Calculated properties

tetragonal Zn₃GaO₄ (No. 121), neutral hydrogen interstitial, 32-atom cell; r²SCAN; density of states N(E) averaged over approximately E_F ± 0.4 eV: 0.089 states/eV per atom
monoclinic Ti₄TaAl₅ (No. 10), neutral aluminum vacancy defect (site 1 of 3), 30-atom cell; r2SCAN+SOC; density of states N(E) averaged over approximately E_F ± 0.4 eV: 0.761 states/eV per atom
tetragonal Ba₂MgAu₄Ge₃ (No. 115); HSE06; density of states N(E) averaged over approximately E_F ± 0.4 eV: 0.358 states/eV per atom
trigonal La₇YCo₃ (No. 143); HSE06; density of states N(E) averaged over approximately E_F ± 0.4 eV: 0.898 states/eV per atom
tetragonal MnCoPdNi (No. 131), neutral manganese antisite on the cobalt site, 32-atom cell; rVV10; density of states N(E) averaged over approximately E_F ± 0.4 eV: 1.260 states/eV per atom; spin polarisation in the vicinity of the Fermi level: 10.17 %; total magnetic moment per cell: 43.06 μ_B; largest local spin magnetic moment μ_spin: 3.254 μ_B
tetragonal Ta₈Ir₈Al₁₅Pb (No. 107); LDA; density of states N(E) averaged over approximately E_F ± 0.4 eV: 0.313 states/eV per atom
orthorhombic AuSn (No. 62); HSE06; density of states N(E) averaged over approximately E_F ± 0.4 eV: 0.355 states/eV per atom
tetragonal Ru₂PtGa₃ (No. 123), neutral gallium vacancy defect (next to 6 Ga, 4 Pt and 4 Ru), 24-atom cell; HISS; density of states N(E) averaged over approximately E_F ± 0.4 eV: 0.325 states/eV per atom
tetragonal Hf₄Mn (No. 87), zirconium dopant on a hafnium site, 1 in 20; r²SCAN; density of states N(E) averaged over approximately E_F ± 0.4 eV: 0.904 states/eV per atom
tetragonal Ca₂Ga₂Al₅ (No. 123), neutral aluminum vacancy defect (12-fold site), 36-atom cell; r²SCAN; density of states N(E) averaged over approximately E_F ± 0.4 eV: 0.316 states/eV per atom
monoclinic La₆NO₅ (No. 12), strontium dopant on a lanthanum site (site 1 of 2), 1 in 18; PBEsol; density of states N(E) averaged over approximately E_F ± 0.4 eV: 0.405 states/eV per atom
SrCaGa4 (F-43m), neutral Sr-on-Ca antisite, 48-atom cell; mBEEF (remark: doubtful); density of states N(E) averaged over approximately E_F ± 0.4 eV: 0.523 states/eV per atom
monoclinic Ti₅Mo₃C₂N₂ (No. 5); PBEsol; density of states N(E) averaged over approximately E_F ± 0.4 eV: 0.650 states/eV per atom
tetragonal Zr₄NiCu (No. 97), hafnium dopant on a zirconium site, 1 in 16; r²SCAN; density of states N(E) averaged over approximately E_F ± 0.4 eV: 1.089 states/eV per atom
rhombohedral La₃MnFeSb₃O₁₄ (No. 166); r²SCAN; density of states N(E) averaged over approximately E_F ± 0.4 eV: 0.134 states/eV per atom; spin polarisation in the vicinity of the Fermi level: -95.13 %; largest local spin magnetic moment μ_spin: 4.524 μ_B; formation energy referenced to the R3̄m phases of La₃Mn₂Sb₃O₁₄ and La₃Fe₂Sb₃O₁₄: 15.11 meV per atom
tetragonal La₂Pd₄As₃P (No. 115), neutral palladium vacancy defect (site 2 of 3), 40-atom cell; r2SCAN+D3(BJ)-ATM; density of states N(E) averaged over approximately E_F ± 0.4 eV: 0.371 states/eV per atom